According to r2SCAN meta-GGA, Ti4Zn3 (space group P6/mmm) (remark: doubtful) has a resistivity at 300 K of 63.8 μΩ cm. At the r2SCAN meta-GGA level, CuNiIn3 (space group P3m1) shows a resistivity at 300 K of 6.9 μΩ cm. According to r2SCAN meta-GGA, CaPdAl (space group P4/nmm) has a resistivity at 300 K of 15.2 μΩ cm. According to r2SCAN meta-GGA, Ba2CuSi (space group R3m) has a resistivity at 300 K of 55.7 μΩ cm.